DFT results

1. GaZr4N3 in P6_3/mmc: r2SCAN elongation ratio of the Wulff shape 1.3, degree of flatness of the equilibrium particle shape 1, dominant facet family's share of the equilibrium crystal shape (ECS) area 38 %, area-averaged γ of the equilibrium crystal shape (ECS) 1.92 J m-2, E_form (5 nm NP) -1.396 eV per atom, equilibrium crystal shape (ECS) sphericity Ψ 0.93
2. La6AlSi2 in Immm: r2SCAN bulk modulus K 42 GPa
3. CuInSiS4 in I-4: r2SCANh calculated electronic band gap 2.62 eV
4. PbZr2O2 in I4/mmm, N in an interstitial position: r2SCAN (remark: with a doubt in its output) E_b of one added N atom 0.76 eV
5. Ga3AlN4 in Pm: r2SCAN+rVV10 volume 11.1 Å3/atom
6. Ca20Ge9Si3O44 in P1: HSE06 calculated electronic band gap 5.41 eV
7. Ti3N2(30-1) surface in C2/m: r2SCAN electron work function 3.30 eV
8. Hf2Se3S3 in Pm: optB88-vdW area-normalized exfoliation energy 22.3 meV Å⁻²
9. Cs3AuGe4 in Pmmn: HSE06 calculated electronic band gap 1.31 eV
10. Sr2CrMoO6 in Fm-3m: r2SCAN volume 11.9 Å3/atom
11. Cu2ZnSiSeS3 in Cm: HSE06 calculated direct band gap 2.32 eV, calculated band gap including spin-orbit coupling 2.32 eV
12. YB4 in P4/mbm, Si in an interstitial position: r2SCAN (remark: with one B atom pushed out of its site) ΔV on adding one Si atom 15.4 Å^3
13. Cs3Bi2I6Cl3 in P-3m1: r2SCAN+rVV10 formation energy per atom -1.32 eV per atom
14. Ca3Cu2Ge3O12 in Ia-3d: r2SCAN+rVV10 volume 11.4 Å3/atom
15. Ag2SnSe3 in Cc: the study of doping limits (r2SCAN+rVV10, against HSE06's band edges) p-type Fermi level limit above E_v 0.32 eV
16. BeZn7In8P8S8 in P1: HSE06 calculated electronic band gap 1.72 eV